First-principles data

Formula & Space group & Method & Result \\
\hline
AgCdCuSe$_4$Si & I$\bar{4}$, #82 & r2SCAN meta-GGA & band-gap shift per unit pressure 52.3 meV/GPa; calculated V(dE_g/dV) -3.18 eV; calculated volume deformation potential of the minimum direct band gap -3.18 eV; hydrostatic bulk modulus 60.8 GPa \\
C18H20CoN4O6 & P-1 & r2SCAN+rVV10 & band-gap shift per unit pressure -32.0 meV/GPa; calculated V(dE_g/dV) 0.68 eV; calculated volume deformation potential of the minimum direct band gap 0.95 eV; volume dependence of the magnetic moment, ∂ln m/∂ln V 0.00; hydrostatic bulk modulus 21.4 GPa \\
LaO$_8$Sr$_3$Ti$_2$ & P1, #1 & r2SCAN+U & band-gap shift per unit pressure -49.2 meV/GPa; calculated V(dE_g/dV) 6.36 eV; hydrostatic bulk modulus 129 GPa \\
IrNiO$_6$Sr & P312, #149 & r2SCAN+U & band-gap shift per unit pressure -4.3 meV/GPa; calculated V(dE_g/dV) 0.46 eV; calculated volume deformation potential of the minimum direct band gap 0.28 eV; volume dependence of the magnetic moment, ∂ln m/∂ln V 0.15; hydrostatic bulk modulus 106 GPa \\
C$_{10}$H$_8$CdN$_6$S$_2$ & Cmce, #64 & r2SCAN+rVV10 & band-gap shift per unit pressure -186 meV/GPa; calculated V(dE_g/dV) 2.64 eV; calculated volume deformation potential of the minimum direct band gap 2.74 eV; hydrostatic bulk modulus 14.2 GPa \\
Au$_2$PRb$_4$Sb & Amm2, #38 & r2SCAN+rVV10 & band-gap shift per unit pressure -42.8 meV/GPa; calculated V(dE_g/dV) 0.86 eV; calculated volume deformation potential of the minimum direct band gap 0.86 eV; hydrostatic bulk modulus 20.1 GPa \\
Ba$_2$HfS$_4$ & P2$_1$/m, #11 & r2SCAN+rVV10 & band-gap shift per unit pressure -53.2 meV/GPa; calculated V(dE_g/dV) 1.64 eV; calculated volume deformation potential of the minimum direct band gap 1.64 eV; hydrostatic bulk modulus 30.8 GPa \\
CaF$_6$W & R$\bar{3}$, #148 & r2SCAN+U & band-gap shift per unit pressure 89.3 meV/GPa; calculated V(dE_g/dV) -0.27 eV; calculated volume deformation potential of the minimum direct band gap -0.16 eV; volume dependence of the magnetic moment, ∂ln m/∂ln V 0.00; hydrostatic bulk modulus 3.0 GPa \\
AgZn3InS5 & P1 & r2SCAN meta-GGA & band-gap shift per unit pressure 42.0 meV/GPa; calculated V(dE_g/dV) -2.93 eV; calculated volume deformation potential of the minimum direct band gap -2.93 eV; hydrostatic bulk modulus 69.8 GPa \\
KCe(SO$_4$)$_2$·H$_2$O & P2$_1$/c, #14 & r2SCAN+U & band-gap shift per unit pressure -3.6 meV/GPa; calculated V(dE_g/dV) 0.11 eV; calculated volume deformation potential of the minimum direct band gap 0.19 eV; volume dependence of the magnetic moment, ∂ln m/∂ln V 0.02; hydrostatic bulk modulus 30.3 GPa \\
Cd(NO$_3$)$_2$·4H$_2$O & Fdd2, #43 & r2SCAN+rVV10 & band-gap shift per unit pressure -3.3 meV/GPa; calculated V(dE_g/dV) 0.09 eV; calculated volume deformation potential of the minimum direct band gap -0.09 eV; hydrostatic bulk modulus 26.7 GPa \\
CaCo$_2$Mn$_4$O$_{12}$ & P1, #1 & r2SCAN+U+rVV10 & band-gap shift per unit pressure -17.2 meV/GPa; calculated V(dE_g/dV) 1.21 eV; calculated volume deformation potential of the minimum direct band gap 1.19 eV; volume dependence of the magnetic moment, ∂ln m/∂ln V 0.22; hydrostatic bulk modulus 70.0 GPa \\
C10H12Cu2N10O2 & P21/c & r2SCAN+rVV10 & band-gap shift per unit pressure 3.0 meV/GPa; calculated V(dE_g/dV) -0.05 eV; calculated volume deformation potential of the minimum direct band gap 0.01 eV; volume dependence of the magnetic moment, ∂ln m/∂ln V 0.00; hydrostatic bulk modulus 15.8 GPa \\
O$_3$SnSr & P2$_1$/m, #11 & r2SCAN meta-GGA & band-gap shift per unit pressure 19.9 meV/GPa; calculated V(dE_g/dV) -0.97 eV; calculated volume deformation potential of the minimum direct band gap -1.24 eV; hydrostatic bulk modulus 48.8 GPa \\
C$_{14}$H$_{14}$O$_2$S & Pc, #7 & r2SCAN+rVV10 & band-gap shift per unit pressure -92.9 meV/GPa; calculated V(dE_g/dV) 1.02 eV; calculated volume deformation potential of the minimum direct band gap 0.74 eV; hydrostatic bulk modulus 11.0 GPa \\
AgCrF$_6$ & P$\bar{1}$, #2 & r2SCAN+U & band-gap shift per unit pressure -13.1 meV/GPa; calculated V(dE_g/dV) 0.38 eV; calculated volume deformation potential of the minimum direct band gap 0.19 eV; volume dependence of the magnetic moment, ∂ln m/∂ln V -0.10; hydrostatic bulk modulus 28.9 GPa \\